Calculated properties

Task: estimate the DFT-r2SCAN result for the (001) surface of yttrium titanium silicide Y₂Ti₃Si₄ (space group P2₁/c) (outermost layer Ti, subsurface Y and, on the other side, outermost layer Y, subsurface 2 Si).
Answer: mean surface energy 1.78 J/m² and mean tensile surface stress averaged over directions 1.4 N/m

Task: estimate the r²SCAN+rVV10 result for the (110) surface of MgHg3Te4 (space group P-43m) (ending in Hg2Te2 over MgHgTe2 and, on the other side, ending in MgHgTe2 over Hg2Te2).
Answer: mean surface energy 0.30 J/m² and mean tensile surface stress averaged over directions 0.3 N/m

Q: What does DFT-r2SCAN give for the (100) surface of calcium niobium oxide Ca₆NbO₈ (space group Fm3̄m) (outermost layer Ca₂NbO₄, subsurface O and, on the other side, outermost layer O, subsurface Ca₄O₂)?
A: The mean surface energy is 0.81 J/m² and the mean tensile surface stress averaged over directions is 1.9 N/m.

Task: estimate the DFT-r2SCAN result for the (100) VSrOSe₂ surface (space group C2/m) (outermost layer a half-occupied layer of Se, subsurface O and, on the other side, outermost layer a half-occupied layer of Se, subsurface Se and 2 V).
Answer: mean surface energy 0.97 J/m² and mean tensile surface stress averaged over directions 0.4 N/m

Task: estimate the DFT-r2SCAN result for the (101̄1) 6H-perovskite Ir₂YBa₃O₉ surface (outermost layer Ba₂O₆, subsurface Ir and, on the other side, outermost layer BaO, subsurface Y).
Answer: mean surface energy 1.17 J/m² and mean tensile surface stress averaged over directions 0.3 N/m

Q: What does r²SCAN+rVV10 give for the (101) surface of magnesium mercury tin arsenide MgHgSn₂As₄ (space group I4̄) (outermost layer a half-occupied layer of Hg, subsurface As and Sn and, on the other side, outermost layer a half-occupied layer of Hg, subsurface As and Mg)?
A: The mean surface energy is 0.69 J/m² and the mean tensile surface stress averaged over directions is 0.7 N/m.

Q: What does DFT-r2SCAN give for the (001) surface of Ni₃Cu intermetallic (space group C2/m) (outermost layer Ni, subsurface Ni and Ni and, on the other side, outermost layer Cu, subsurface Ni)?
A: The mean surface energy is 2.27 J/m² and the mean tensile surface stress averaged over directions is 1.7 N/m.

Task: estimate the DFT-r2SCAN result for the (10-11) surface of LaAl12O19 (space group P63mc) (ending in La over 2 O, 3 O (out of 5 O), 3 Al (out of Al3O2), Al (out of AlO), Al (out of AlO), AlO4 (out of Al2O4) and 2 O and, on the other side, ending in Al (out of Al2O4) over O (out of AlO), O (out of AlO), 2 O (out of Al3O2), 2 O (out of 5 O) and 2 Al).
Answer: mean surface energy 1.28 J/m² and mean tensile surface stress averaged over directions 3.2 N/m

Q: What does r²SCAN+rVV10 give for the (110) surface of AgCuIn2Te2Se2 (space group C2) (ending in Cu over Se and, on the other side, ending in Te over In)?
A: The mean surface energy is 0.47 J/m² and the mean tensile surface stress averaged over directions is 0.1 N/m.

Q: What does DFT-r2SCAN give for the (110) surface of CaAu₃Ga intermetallic (space group Pa3̄) (outermost layer Ga (out of Ca₂Ga₂), subsurface Au and, on the other side, outermost layer Au, subsurface Ca₂Ga (out of Ca₂Ga₂) and Au)?
A: The mean surface energy is 0.91 J/m² and the mean tensile surface stress averaged over directions is 1.0 N/m.

Task: estimate the DFT-r2SCAN result for the (110) Cu₃AsSe₄ surface (space group I4̄2m) (outermost layer Cu₂Se₂, subsurface CuAsSe₂ and, on the other side, outermost layer CuAsSe₂, subsurface Cu₂Se₂).
Answer: mean surface energy 0.31 J/m² and mean tensile surface stress averaged over directions 0.7 N/m

Task: estimate the DFT-r2SCAN result for the (112) surface of barium zinc gallium silicide BaZnGa₂Si (space group Imm2) (outermost layer Ga, subsurface BaZnGa and, on the other side, outermost layer Si, subsurface BaZnGa).
Answer: mean surface energy 0.74 J/m² and mean tensile surface stress averaged over directions 1.4 N/m

Task: estimate the DFT-r2SCAN result for the (101̄0) surface of barium nickel phosphide BaNi₉P₅ (space group P6₃/mmc) (outermost layer a half-occupied layer of P, subsurface 2 Ni).
Answer: mean surface energy 1.64 J/m² and mean tensile surface stress averaged over directions 0.6 N/m

Q: What does DFT-r2SCAN give for the (100) surface of orthorhombic MnP (space group Pnma) (ending in P over Mn and, on the other side, ending in P over 2 Mn)?
A: The mean surface energy is 2.03 J/m² and the mean tensile surface stress averaged over directions is 0.0 N/m.

Task: estimate the DFT-r2SCAN result for the (001) surface of Ca2Pt2Ga3Sn (space group Cm) (ending in Ga over Pt and, on the other side, ending in Sn over CaPt).
Answer: mean surface energy 1.03 J/m² and mean tensile surface stress averaged over directions 0.7 N/m

Task: estimate the DFT-r2SCAN result for the (101̄0) surface of UPdGa intermetallic (space group P6̄2m) (outermost layer a half-occupied layer of Ga, subsurface Pd and, on the other side, outermost layer a half-occupied layer of Ga, subsurface UPdGa).
Answer: mean surface energy 1.38 J/m² and mean tensile surface stress averaged over directions 0.7 N/m

Q: What does DFT-r2SCAN give for the (001) surface of CaLaPdAu (space group Amm2) (ending in La over Pd and, on the other side, ending in Ca over Au)?
A: The mean surface energy is 0.70 J/m² and the mean tensile surface stress averaged over directions is 1.0 N/m.

Task: estimate the DFT-r2SCAN result for the (101̄0) surface of zinc manganese sulfide ZnMnS₂ (space group P3m1) (outermost layer MnS, subsurface ZnS and, on the other side, outermost layer ZnS, subsurface MnS).
Answer: mean surface energy 0.53 J/m² and mean tensile surface stress averaged over directions 0.1 N/m

Task: estimate the DFT-r2SCAN result for the (110) In₂Cu₂Se₃S surface (space group C2) (outermost layer S, subsurface In and, on the other side, outermost layer Cu, subsurface Se).
Answer: mean surface energy 0.48 J/m² and mean tensile surface stress averaged over directions 0.0 N/m

Task: estimate the DFT-r2SCAN result for the (110) cubic Laves phase Fe₂Sc surface (outermost layer Fe, subsurface ScFe and, on the other side, outermost layer ScFe, subsurface Fe).
Answer: mean surface energy 2.07 J/m² and mean tensile surface stress averaged over directions 0.6 N/m

Q: What does DFT-r2SCAN give for the (001) surface of La₅Ru₂Sn intermetallic (space group I4/mcm) (outermost layer Sn, subsurface 2 La and, on the other side, outermost layer 2 La, subsurface LaRu₂)?
A: The mean surface energy is 0.81 J/m² and the mean tensile surface stress averaged over directions is 0.2 N/m.

Task: estimate the DFT-r2SCAN result for the (101) surface of TiPd6In (space group P4/mmm) (ending in 1.5 Pd (out of 2 Pd) over TiPd and, on the other side, ending in 0.5 Pd (out of 2 Pd) over PdIn, 2 Pd and TiPd).
Answer: mean surface energy 1.83 J/m² and mean tensile surface stress averaged over directions 1.5 N/m

Task: estimate the DFT-r2SCAN result for the (001) surface of tetragonal MnFeAs (space group P4/nmm) (ending in Mn over As).
Answer: mean surface energy 0.87 J/m² and mean tensile surface stress averaged over directions 0.9 N/m

Q: What does DFT-r2SCAN give for the (031) surface of Y3Ge5 (space group Fdd2) (ending in half a plane of Ge over Ge and Ge)?
A: The mean surface energy is 0.85 J/m² and the mean tensile surface stress averaged over directions is 1.3 N/m.